First-principles data

bare Co(0001), reaction Ru(tmm)(CO)3 → Ru(tmm)(CO)2* + CO* (Ru(tmm)(CO)3 = tricarbonyl(trimethylenemethane)ruthenium) at a full inhibitor layer of 3-hexyne (bound by hexyne → C6H9* + ½ H2; 3.4 per nm²), 1.47 nm² cell | r²SCAN+rVV10 (remark: not checked against measurements; the top may be a constrained point on the way into the layer) | apparent barrier (transition state vs. separated reactants): 2.02 eV | ΔE‡ shift of the TS level by the inhibitor (inhibited − uninhibited, best site on each): 4.70 eV
beta-trisilicon tetranitride (space group P63/m), Sc_Si | DD-RSH-CAM (remark: a lower state may be missing; this method missed its lab check on levels) | 0–0 transition energy for electron capture starting from charge state 0: 5.58 eV | Franck–Condon relaxation energy on electron trapping by the 0 charge state: 0.95 eV | mean phonon energy Eph for capture of an electron by the 0 charge state: 87 meV | S (Huang–Rhys, lower bound) for e⁻ capture at q = 0: 11.0 | classical barrier for nonradiative electron capture in the 0 charge state: 5.61 eV | photoluminescence peak energy for radiative recombination of a conduction-band electron with the defect in charge state 0: 4.63 eV
aqueous cleavage of the Si-O bond of Si(OH)3-OH by HF with acetic acid, 3 extra explicit H2O, [preassociated etchant] = 1 M, associative mechanism | ωB97M-V/C-PCM//B3LYP-D4 (remark: this method missed its lab check; the change with temperature is unreliable) | decadic logarithm of the Eyring–Polanyi rate per bond in s⁻¹ at 80 °C with the pre-formed etchant complex at 1 mol dm⁻³: 3.1
clean (111) surface of copper, N atom (bonded to 3 Cu of the surface) of adsorbed atomic N, coverage 1.14 × 10¹⁴ cm⁻² | r²SCAN on r²SCAN+rVV10 geometries | ground-state partial charge on N from Bader analysis: -0.91 e | Bader charge of N with the core hole (hole charge included): -1.02 e | Bader electrons gained by the adsorbate upon core-hole creation (overestimates the charge transfer): 1.11
W(NtBu)2(NMe2)2 adsorbed on hydroxylated monoclinic HfO2(-111), with 2.3 terminal OH, 2.3 bridging OH and 2.3 H2O per nm², coverage 0.57 per nm², intact | RPBE-D3//r²SCAN+rVV10 (remark: not checked against measurements) | ΔE_ads (negative means binding): -1.08 eV
gas-phase dissociation GeCl3(NEt2)⁺ → GeCl2(NEt2) + Cl⁺ | ωB97M-V//ωB97X-D3(BJ) (remark: not checked against measurements; the ion is at best metastable) | ΔE_diss(0 K): 8.52 eV
O vacancy near the amorphous HfO2/amorphous SiO2 interface, 1.2 Å into the amorphous HfO2 from interface 1, total charge +1, reaction: H in the O vacancy → the vacancy + H on a nearby anion | HISS + transition-state theory with a kT/h prefactor (remark: one path at one site in one model; not checked against measurements) | log10(k_forward [s⁻¹]), ZPE included, at 125 °C: -27.8 | log10(k_forward [s⁻¹]), ZPE included, at 400 °C: -10.9
Cu substituting for Al at the Σ5 (310)[001] symmetric tilt grain boundary in CsCl-type NiAl, one solute atom per 0.78 nm² | r2SCAN (remark: not checked against measurements) | segregation energy at the most stable site, relative to a substitutional site in bulk NiAl (negative = favorable segregation): -0.52 eV
platinum (Pt) (space group Fm-3m), Al_Pt at the ISF on the (111) plane | r2SCAN | Bader charge on Al at the site closest to the fault plane: 2.26 e | dNN(Al), site closest to fault plane: 2.744 Å | Bader charge of Al far from the fault: 2.29 e | dNN(Al) far from the fault: 2.733 Å | V_rel (far from the fault): -2.0 Å³
gas-phase dissociative electron attachment e⁻ + RhMeF2 → RhF2 + CH3⁻ | CCSD(T)//ωB97X-D3(BJ) (remark: not checked against measurements) | thermodynamic threshold energy at 0 K: 1.85 eV
BN (space group F-43m), W on B's site, charge +1, 2 unpaired electrons, no free-carrier scattering | PBEsol (partly with r²SCAN force constants) + T-matrix and Boltzmann transport (remark: the same calculation in r2SCAN missed its lab check on dopants that give free carriers; the defect's scattering is probably a little low; leaves out scattering by the defect's spin or reorientation; from a small supercell, whose images affect the defect strongly) | lattice thermal conductivity (LTC) with 1 × 10^17 defects/cm^3 at T = 300 K: 861 W/mK | lattice component of the thermal conductivity at 300 K with 1 × 10¹⁸ defects per cm³: 823 W/mK | phonon thermal conductivity at 300 K and a defect density of 1 × 10¹⁹ cm⁻³: 661 W/mK | lattice thermal conductivity at 300 K for a defect concentration of 1 × 10²⁰ cm⁻³: 291 W/mK | κph (T = 300 K, n_def = 1 × 10²¹ cm⁻³): 58.9 W/mK
amorphous In-Ga-Zn oxide (In:Ga:Zn = 1:4:1), hydroxyl's O at interstitial H (charge +1) | HSE06 on r²SCAN geometries (remark: such values missed their lab check; a learned potential made the glass; some sites include a lasting rearrangement of the glass) | mean magnitude of the ¹⁷O quadrupolar coupling constant C_Q over 8 sites: 6.28 MHz | unsigned ¹⁷O QCC (C_Q), min. over 8 sites: 4.06 MHz | ¹⁷O C_Q magnitude (max of 8 sites): 7.43 MHz | 1σ dispersion in the magnitude of C_Q (e²qQ/h) for ¹⁷O over 8 sites: 1.10 MHz